Simulation summary

| Compound | System | Method | Remark | Result |
|---|---|---|---|---|
| Pca2₁ HfO2 | epitaxially strained to the (101) plane of the polar phase at -2% biaxial strain, in its own lowest-energy orientation | HSE06 on r²SCAN+rVV10 geometries | not checked against measurements | theoretical band gap 6.16 eV |
| wurtzite-structure (B4) CoO(0001) with 5.7 bridging OH per nm², standing in for the native oxide of cobalt | reaction O-H* + Hf(NMe2)4 → O-Hf(NMe2)3* + HNMe2 (Hf(NMe2)4 = tetrakis(dimethylamido)hafnium) at a full inhibitor layer of aniline (bound by aniline + OH* → C6H6N* + H2O; 3.6 per nm²), less one molecule per cell,, 1.40 nm² supercell | rev-vdW-DF2//r²SCAN+rVV10 | not checked against measurements; the reference layer relaxed to a lower form; this method nearly closes the oxide's gap | transition-state energy referenced to the reactants at infinite separation 0.10 eV; reaction barrier from the adsorbed state 0.99 eV |